Ag2ZnO4 (I41/a), electrons / HSE06+SOC / highest power factor over relaxation time (300 K): 26 ×10¹⁰ W/(m K² s) / highest power factor over relaxation time (600 K): 35 ×10¹⁰ W/(m K² s) / highest power factor over relaxation time (900 K): 37 ×10¹⁰ W/(m K² s)
Sc2O2Se (P63/mmc, #194), n-type carriers / r2SCAN+SOC / highest power factor over relaxation time (300 K): 7.7 ×10¹⁰ W/(m K² s) / highest power factor over relaxation time (600 K): 20 ×10¹⁰ W/(m K² s) / highest power factor over relaxation time (900 K): 34 ×10¹⁰ W/(m K² s)
CaV2O6 (C2/c, #15) / r2SCAN / energy above hull: 7 meV/atom / cohesive energy: 5.97 eV/atom / density: 2.75 g/cm³
vacancy-ordered double perovskite Cs2PdI6, p-type transport / r2SCAN+SOC (remark: The undoped crystal's own electrons and holes change the coefficient by 10 μV/K or more up to 10²⁰ per cm³ at 300 K, up to 10²⁰ at 600 K and up to 10²¹ at 900 K, and the second set's often at heavier doping and lower temperature too. Those values, of which some even have their sign reversed, hang on the gap, and on giving electrons and holes the same relaxation time. r2SCAN usually makes a gap too narrow. HSE06 gives these bands a gap of 0.40 eV) / Seebeck coefficient at 300 K (doping 1e+18 per cm³): -82 μV/K / Seebeck coefficient at 300 K (doping 1e+19 per cm³): -36 μV/K / Seebeck coefficient at 300 K (doping 1e+20 per cm³): 169 μV/K / Seebeck coefficient at 300 K (doping 1e+21 per cm³): 96 μV/K
K6MnS4 (P63mc, #186) / r2SCAN+rVV10 and HSE06 / highest polar longitudinal frequency: 296 cm-1
SnGeSi2 (I-42d, #122), calculated at 600 K / r2SCAN / frequency below which heat is carried in 100 nm grains (50%): 78 cm-1 / frequency below which heat is carried in 100 nm grains (90%): 137 cm-1